{"formula": "clean Cu(111) surface", "case": "band of the bend of NH bonded to C and two Cu (the 2nd highest in wavenumber of 4 such; one mode per cell) at the reacting site after the step aniline → NHPh* + H* (aniline dissociates at a bond to H), simulation cell of 0.9 nm²", "xc": "rev-vdW-DF2", "remark": "not checked against measurements; the product may have lower forms", "absolute IR intensity A per cell (E-field perpendicular to the surface) [km/mol]": 6.4}
{"formula": "an O vacancy in amorphous In-Ga-Zn oxide (In:Ga:Zn = 1:3:2)", "case": "mean over samples, Fermi level at the conduction band minimum, against ½O2", "xc": "DD-PBE0", "remark": "a learned potential made the glass; not checked against measurements", "E_f + E_m (lowest formation energy, long-range migration barrier), q = +2 [eV]": 5.45}
{"formula": "titanium-doped Hf₀.₅Zr₀.₅O₂ in the polar Pca2_1 phase, Ti on 6.25% of cation sites", "case": "(111) layer under equibiaxial strain of +2%, one Hf₁₅Zr₁₅Ti₂O₆₄ special quasi-random cell, domain-wall-free switching with interchange of spacer and polar sublayers", "xc": "DFT-LDA", "remark": "not checked against measurements", "total energy change on polarization reversal with the dopant configuration frozen [meV per formula unit]": 0.0, "half the switched polarization along c [μC cm⁻²]": 50.0}
{"formula": "wurtzite Zn₀.₆₇Mg₀.₃₃O alloyed with Be at 16.7% of the cation sites", "case": "zero external stress, random alloy modelled by one Zn₂₄Mg₁₆Be₈O₄₈ SQS", "xc": "GGA-PBEsol", "remark": "not checked against measurements", "a lattice parameter [Å]": 3.155, "unit-cell parameter c [Å]": 5.026}
{"formula": "Si dangling bond back-bonded to two O atoms and one Si atom near the SiO₂/Si₀.₇₅Ge₀.₂₅(110) interface (Si₀.₇₅Ge₀.₂₅ strained to Si)", "case": "1.4 Å into the amorphous SiO2 from interface 1, total charge +1, reaction: Si-H + H in a bond of the channel → bare Si + H2", "xc": "r²SCAN", "remark": "one path at one site in one model; the same calculation in HSE06 missed its lab check", "E_TS − E_IS [eV]": 1.38, "reverse barrier [eV]": 1.14, "ΔE_rxn [eV]": 0.24}
{"formula": "gas-phase reaction Ge(NEt2)4 + H2S → Ge(NEt2)3(SH) + HNEt2", "xc": "ωB97M-V//PBE0-D3(BJ)", "remark": "not checked against measurements; a lower saddle may have been missed; the barrier from the reactants' complex may be much higher", "ΔH^‡ at 298 K for one step, referenced to isolated reactants [kJ mol⁻¹]": 103.5, "one-step Gibbs activation energy at 298 K and 1 bar with respect to the free reactants [kJ mol⁻¹]": 158, "one-step Gibbs activation energy at 500 K and 1 bar with respect to the free reactants [kJ mol⁻¹]": 193, "one-step Gibbs activation energy at 700 K and 1 bar with respect to the free reactants [kJ mol⁻¹]": 228}
{"formula": "gas-phase reaction (AlI₃)2 → 2 AlI₃", "xc": "PBE0-D3(BJ)//ωB97X-D3(BJ)", "remark": "not checked against measurements", "dissociation energy at 0 K [eV]": 1.24}
{"formula": "hexagonal BaAg₅", "sg": "P6/mmm, hexagonal", "xc": "RPBE + Boltzmann transport", "remark": "the same calculation in r2SCAN missed its lab check", "phonon-limited electron mean free path at 295 K along the a axis, calculated as ρλ divided by the phonon-limited resistivity [nm]": 6.28, "electron mean free path λ along c at 295 K, from the ρλ product and the phonon-limited resistivity [nm]": 7.93, "electron mean free path along [100], weighted by contribution to the current, at 295 K [nm]": 7.44, "current-weighted electron mean free path along the c axis at 295 K [nm]": 8.39}
{"formula": "low-density a-InGaZnO₄ model with ρ = 5.24 g·cm⁻³", "case": "O atom (bonded to 1 In, 1 Ga and 2 Zn; 3.78 Å from the defect) at interstitial H (charge -1; as a hydroxyl; nearest metals Ga at 2.3 Å, Zn at 2.6 Å, Ga at 2.7 Å, Ga at 3.0 Å and In at 3.6 Å)", "xc": "LAK on r2SCAN geometries", "remark": "such values missed their lab check; a learned potential made the glass; metals trap two of the electrons, and in HSE06 such forms are almost never as stable as charge +1", "¹⁷O quadrupole coupling constant (C_Q) [MHz]": 2.74}
{"formula": "aqueous In-O scission with OH⁻ as the etching species (InF₂(H₂O)-OIn(OH)₂(H₂O) cluster for In₂O₃)", "case": "reactants plus 3 explicit H2O, etchant conc. 1 M, hydrolysis route", "xc": "LC-ωPBE-D3(BJ)/SMD//B3LYP-D4", "remark": "this method missed its lab check; the change with temperature is unreliable; the metal has fewer neighbors than in many solids, so may react far more easily than its film; the metal may hold too few waters; ωB97M-V's barriers on metals are below measured ones; forms with a further bridge, which can be much lower, were left out", "log10 of the pseudo-first-order Eyring rate constant per bond in s⁻¹ at 80 °C and 1 mol/L etchant": 6.7}
{"formula": "interstitial Cu in amorphous Na₂Si₂O₅", "case": "midgap Fermi level", "xc": "PBEsol on r2SCAN geometries", "remark": "not checked against measurements; a learned potential made the glass", "q of the most stable charge state [e]": 1}
{"formula": "2H-WS2 (P63/mmc) with V on 12.5% of the W sites (2.3×10²¹ cm⁻³)", "case": "bulk layered crystal, periodic array of neutral dopants, at the undoped r2SCAN+rVV10 lattice, no spin-orbit coupling", "xc": "LAK on r2SCAN+rVV10 geometries", "remark": "the same calculation in HSE06 missed its lab check", "theoretical shift in band-gap energy when the undoped host is given as many holes, balanced by a uniform negative background charge [eV]": 0.006, "optical effective mass for the same hole doping modelled by a uniform neutralising background instead of dopants [m0]": 0.857, "unscreened plasma energy of the pristine host with as many holes and a uniform compensating background charge [eV]": 1.92}